{"compound": "non-crystalline In-Ga oxide of metal composition In:Ga = 3:1", "system": "metal with a share of the trapped electrons at an O vacancy (charge 0)", "method": "r²SCAN ΔSCF", "remark": "not checked against measurements; a learned potential made the glass; most sites may ionize in a larger cell; some sites aren't minima in HSE06; some sites include a lasting rearrangement of the glass", "core-level In 3d binding-energy shift (relative to its element's mean in the defect-free film, mean over 36 sites where that is In) [eV]": -0.33, "core-level In 3d binding-energy shift (relative to its element's mean in the defect-free film, lowest of 36 sites where that is In) [eV]": -0.65, "core-level In 3d binding-energy shift (relative to its element's mean in the defect-free film, highest of 36 sites where that is In) [eV]": 0.16, "scatter (1σ) of the core-level In 3d binding-energy shift (over 36 sites where that is In) [eV]": 0.19, "core-level In 3d binding-energy shift (relative to its element's mean in the defect-free film, mean over the 5 sites where it's bonded to 3 O) [eV]": -0.28, "core-level In 3d binding-energy shift (relative to its element's mean in the defect-free film, mean over the 17 sites where it's bonded to 4 O) [eV]": -0.35}
{"compound": "CuAu-I ordered In0.5Ga0.5As", "system": "Be-on-Ga substitution next to a S-on-As substitution, In and Ga in alternate (001) planes (the real alloy is mostly random), charge 0, atom: In with 3 As at 2.61 to 2.63 Å and 1 S at 2.64 Å, 2.6 Å from the defect", "method": "PBEsol ΔSCF on r²SCAN geometries", "remark": "such values missed their lab check, which had only other elements; one k-point can split like atoms by about 0.3 eV", "core-level In 3d binding-energy shift (relative to the perfect crystal) [eV]": 0.32}
{"compound": "non-crystalline In-Zn oxide of metal composition In:Zn = 1:2", "system": "metal with a share of the trapped electrons at an O vacancy (charge 0)", "method": "HSE06 ΔSCF on r²SCAN geometries", "remark": "not checked against measurements; a learned potential made the glass; some sites may ionize in a larger cell; some sites aren't minima in HSE06; some sites include a lasting rearrangement of the glass", "core-level In 3d binding-energy shift (relative to its element's mean in the defect-free film, mean over 21 sites where that is In) [eV]": -0.25, "core-level In 3d binding-energy shift (relative to its element's mean in the defect-free film, lowest of 21 sites where that is In) [eV]": -0.77, "core-level In 3d binding-energy shift (relative to its element's mean in the defect-free film, highest of 21 sites where that is In) [eV]": 0.27, "scatter (1σ) of the core-level In 3d binding-energy shift (over 21 sites where that is In) [eV]": 0.31, "core-level In 3d binding-energy shift (relative to its element's mean in the defect-free film, mean over the 6 sites where it's bonded to 3 O) [eV]": -0.10, "core-level In 3d binding-energy shift (relative to its element's mean in the defect-free film, mean over the 10 sites where it's bonded to 4 O) [eV]": -0.23}
{"compound": "amorphous InGaZnO_x (In/Ga/Zn molar ratio 1/4/1)", "system": "In atom (with a share of the trapped electrons; neighbours O at 2.15, 2.16, 2.23 and 2.32 Å; nearest metal Ga at 2.97 Å; 1.83 Å from the defect) at an O vacancy (charge 0; the missing O was bonded to 1 In and 2 Ga; nearest metals Ga at 1.8 Å, In at 1.8 Å, Ga at 2.6 Å, Ga at 3.3 Å and Ga at 3.3 Å)", "method": "LAK ΔSCF on r²SCAN geometries", "remark": "not checked against measurements; a learned potential made the glass", "core-level In 3d binding-energy shift (relative to its element's mean in the defect-free film) [eV]": -0.53}